Computed values

formula; theory; remark; nearest-neighbor distance from adsorbate Co to surface Co [Å]; shortest interfacial Co–Al bond, adsorbate Co to surface Al [Å]; shortest interfacial C–Co bond, adsorbate C to surface Co [Å]; max. Co-C bond length (adsorbate) [Å]; max. C-O bond length (adsorbate) [Å]
Co(CO)4 adsorbed on Al/Co-terminated CoAl(110); rev-vdW-DF2; some starts fell apart, so it may be short-lived; 2.48; 2.67; 1.82; 2.01; 1.19